Simulation summary

Calculations on SrW2O6 in Pnma with r²SCANh yield a density of 7.81 g/cm³ and an energy above competing phases of 82 meV/atom. Calculations on Ti5Ru3 in P4/mmm with r²SCAN, intrinsic part, bands filled at 300 K yield a spin Hall conductivity in r2SCAN with the spin along its own flow of 71 ħ/e S/cm and a spin Hall conductivity in r2SCAN of 72 ħ/e S/cm. Calculations on Mn2V3O8 in P63mc with r²SCAN+rVV10 yield a largest atomic moment of 3.83 μB, a magnetisation of 0.00 T and a lead of parallel spins over the best other order of -26 meV per magnetic atom. With DFT (r2SCAN), we obtain for triclinic Gd3AlO6 in P-1, triclinic a shear modulus of 64 GPa and a Young's modulus of 167 GPa. Calculations on triclinic Gd3CuO6 in P-1, triclinic with DFT (r2SCAN) yield a distance of the first peak above the first inflection of 0.4 eV. With Boltzmann equation in the hybrid HSE06, we obtain for ZrAuIn in F-43m a share of the lattice thermal conductivity that is tunnelling between modes at 300 K by the Boltzmann equation in HSE06 of 0.49 %, a ratio of the best direction's lattice thermal conductivity to the worst's at 300 K by the Boltzmann equation in HSE06 of 1.00, a lattice thermal conductivity in its worst direction at 300 K by the Boltzmann equation in HSE06 of 13.61 W/(m K), a mean width of the phonons, as a share of their frequency, at 300 K by the Boltzmann equation in HSE06 of 0.48 % and a mean lattice thermal conductivity in HSE06 at 300 K of 13.61 W/(m K). With r²SCAN+rVV10, we obtain for Nd5AsTe4 in I4/mmm an energy of formation of -1.7 eV per atom. With DFT (r2SCAN), we obtain for tetragonal YSc2Pd3 in P4/mmm, tetragonal a volume of 19 Å³ per atom. With r²SCANh, we obtain for orthorhombic potassium tetrabromoindate in Pnna, orthorhombic an energy of formation of -1.4 eV per atom. With HSEsol, we obtain for rhombohedral In4SnTe8 in R3m, rhombohedral an energy of formation of -0.3 eV per atom. Calculations on monoclinic ordered Ga0.75Al0.25N in Cm, monoclinic with B3LYP yield a net moment of 0.0 μB per atom. Calculations on orthorhombic Na2PtO2 in Immm, orthorhombic with DFT (r2SCAN) yield a density of 6.71 g/cm³, an energy above competing phases of -30 meV/atom and a cohesive energy of 3.95 eV/atom.